{"formula": "4H-carborundum", "sg": "P6₃mc, No. 186", "case": "K_Si, site 2a at 0 0 0, in the growth that favours it most", "xc": "r2SCAN with HSE06 band edges", "formation energy (charge +1, Fermi level at VBM) [eV]": 7.95, "formation energy (charge 0, Fermi level at VBM) [eV]": 9.22, "formation energy (charge -1, Fermi level at VBM) [eV]": 11.10, "formation energy (charge -2, Fermi level at VBM) [eV]": 13.34, "formation energy (charge -3, Fermi level at VBM) [eV]": 15.96}
{"formula": "Cd3 Se4 Zn1", "sg": "P-43m, No. 215", "case": "Seᵢ", "xc": "r2SCAN+rVV10 with HSE06 band edges", "trap level Et − Ev (+/0) [eV]": 0.36, "trap depth Ec − Et (+/0) [eV]": 1.34}
{"formula": "Br2 La1 S2 Sb1", "sg": "P2₁/c, No. 14", "case": "V_Sb, site 4e at 0.23 0.66 0.95, in the growth that favours it most", "xc": "r2SCAN+rVV10 with HSE06 band edges", "formation energy (charge +1, Fermi level at VBM) [eV]": 0.48, "formation energy (charge 0, Fermi level at VBM) [eV]": 1.86, "formation energy (charge -1, Fermi level at VBM) [eV]": 2.37, "formation energy (charge -3, Fermi level at VBM) [eV]": 6.65}
{"formula": "As1 Sc2 Se1(10-11) slab", "sg": "R-3m, No. 166", "case": "a half-occupied layer of Se termination above Sc", "xc": "r²SCAN", "outward relaxation of surface Se atoms relative to the slab center [angstrom]": 0.01}
{"formula": "cadmium(II) telluride", "case": "Teᵢ", "xc": "HSE06", "zero-phonon line for electron capture in charge state +1 [eV]": 1.20, "relaxation energy E_rel (electron capture, initial charge +1) [eV]": 0.21, "mean phonon energy Eph for capture of an electron by the +1 charge state [meV]": 17, "HR factor S, lower limit (e⁻ capture, charge state +1)": 12.7, "classical nonradiative multiphonon (NMP) barrier for electron capture in charge state +1 [eV]": 1.14, "photoluminescence peak energy for radiative recombination of a conduction-band electron with the defect in charge state +1 [eV]": 0.99}
{"formula": "Ba2 Bi2 Zn1", "sg": "Ibam, No. 72", "case": "V_Zn", "xc": "r2SCAN+rVV10 with HSE06 band edges", "trap level Et − Ev (0/-) [eV]": 0.01, "trap depth Ec − Et (0/-) [eV]": 0.54, "trap level Et − Ev (-/2-) [eV]": 0.04, "trap depth Ec − Et (-/2-) [eV]": 0.51}
{"formula": "Bi6 O12 Te1", "sg": "R-3, No. 148", "case": "V_O, site 18f at 0.04 0.2 0.39", "xc": "DD-RSH-CAM", "remark": "further charges may be stable", "trap level Et − Ev (2+/0) [eV]": 2.42, "trap depth Ec − Et (2+/0) [eV]": 1.72}
{"formula": "barium titanium oxide", "sg": "C222₁, No. 20", "case": "excess electron self-trapped as a small polaron", "xc": "r²SCAN", "self-trapping energy [eV]": 0.15, "trap level below the conduction band edge [eV]": 0.74, "lattice distortion energy [eV]": 0.59}
{"formula": "Ta3Al2C", "sg": "P4132", "case": "(100) surface, ending in TaC over Al and, on the other side, ending in Al over Ta", "xc": "r²SCAN", "average surface energy [J/m2]": 2.88, "mean direction-averaged surface stress (tensile positive) [N/m]": 2.4}
{"formula": "hexagonal La2O3", "sg": "P-3m1", "case": "Sr on La's site", "xc": "HSE06", "remark": "the host may rearrange around Sr_La(+1); shallow levels aren't counted", "most positive stable net charge [e]": 1}
{"formula": "Ba1 Hf1 N2", "sg": "P4/nmm, No. 129", "case": "V_N, site 2c at 0.25 0.25 0.68, in the growth that favours it most", "xc": "r2SCAN with HSE06 band edges", "remark": "further charges may be stable", "formation energy with the Fermi level at midgap [eV]": 0.17}
{"formula": "cubic cadmium(II) selenide(100) slab", "sg": "F-43m, No. 216", "case": "a half-occupied layer of Cd termination above Se, from the bulk band edges", "xc": "HSE06", "ionization energy [eV]": 5.94, "experimental value": "CdSe (P63mc): ionisation energy 6.65 eV"}